DFT results

compound & space group & functional & near-Fermi-level density of states (DOS, window half-width ≈ 0.2 eV) [states/eV per atom] \\
\hline
ZrTa4C5 & C2/m & LDA & 0.289 \\